Computed values

Calculations on a nanosheet of beta-ZrI2 (2 ML) with r2SCAN+rVV10 (remark: doubtful: the result may have an error that comes from the set-up or the analysis) yield an electron affinity (EA) of 3.81 eV. With PBE+D4, we obtain for a nanosheet of Si2AsP (Cm) (1-layer-thick film) (remark: doubtful) an electron affinity (EA) of 3.94 eV. With DFT (PBEsol), we obtain for the beta-Ge3N4 (0001) surface (4.7 Å thick) an electron affinity (EA) of 5.63 eV. With DFT (PBE), we obtain for the ZnGeN2 (11-20) surface (R3m) (4.8 Å thick) an electron affinity (EA) of 5.05 eV. With r2SCAN meta-GGA, we obtain for the (100) surface of Ga2Al3P2As3 (Imm2) (8.0 Å film) an electron affinity (EA) of 4.10 eV. Calculations on a nanosheet of Al3BN4 with HSE06 hybrid DFT yield an electron affinity (EA) of 2.03 eV. Calculations on the YZnAsO (100) surface (P4/nmm) (5.9 Å thick) with DFT (PBE) yield an electron affinity (EA) of 3.14 eV. Calculations on a neutral S vacancy (V_{S}) (site 2 of 2) in a sheet of As2S3 (supercell size: 30 atoms) with DFT (PBE) (remark: doubtful) yield an electron affinity (EA) of 3.91 eV. In the lab, Sb2Se3 (Pnma) shows an electron affinity of 4.15 eV. Calculations on a sheet of Sb2Se3 (Pnma) (3 layers) with HSE06@PBE yield an electron affinity (EA) of 4.02 eV. Experimentally, PbS (Fm-3m) has an electron affinity of 4.6 eV (300 K). With HSE06 hybrid DFT, we obtain for the (001) surface of rock-salt PbS (Fm-3m) (8.8 Å film) an electron affinity (EA) of 3.18 eV. Calculations on a nanosheet of Sn2SSe3 (P21/m) (1-layer-thick film) with r2SCAN+D3(BJ) yield an electron affinity (EA) of 5.20 eV. With DFT (PBEsol), we obtain for the (001) surface of GeSiO4 (P-421m) (11.2 Å film) an electron affinity (EA) of 5.50 eV. With PBE+D3(BJ), we obtain for a nanosheet of ZrS2 (P63/mmc) (4 ML) an electron affinity (EA) of 6.07 eV. Calculations on the Sn2SSe (100) surface (Pmn21) (6.2 Å thick) with DFT (PBE) yield an electron affinity (EA) of 4.31 eV. Calculations on a nanosheet of Sn2SeS3 (P-3m1) (3 ML) with r2SCAN+D3(BJ) yield an electron affinity (EA) of 5.21 eV. Calculations on the ScSnSe2I (100) surface (I-4m2) (9.0 Å thick) with HSE06 hybrid DFT yield an electron affinity (EA) of 4.08 eV. Calculations on a sheet of Ge2Sb2S5 (P-3m1) (1 layer) with rev-vdW-DF2 yield an electron affinity (EA) of 5.08 eV. Calculations on a sheet of GeAs with vdW-DF-cx yield an electron affinity (EA) of 3.88 eV. With HSE06 hybrid DFT, we obtain for the marcasite-type OsP2 (010) surface (11.8 Å thick) an electron affinity (EA) of 4.66 eV. With DFT-LDA, we obtain for the Al2NP (11-20) surface (P3m1) (6.9 Å thick) an electron affinity (EA) of 3.80 eV. Calculations on a nanosheet of Cu2WS2Se2 (Fmm2) (2 ML) with rSCAN (remark: doubtful) yield an electron affinity (EA) of 4.03 eV. Calculations on a nanosheet of Bi2Sb2TeSe5 with PW91 yield an electron affinity (EA) of 4.72 eV. Calculations on a sheet of 3R-WS2 (R3m) (2 layers) with PBE+D3(BJ) (remark: doubtful) yield an electron affinity (EA) of 3.81 eV. Calculations on the (010) surface of InGaPAs (Pm) (14.2 Å film) with DFT (PBE) yield an electron affinity (EA) of 3.88 eV.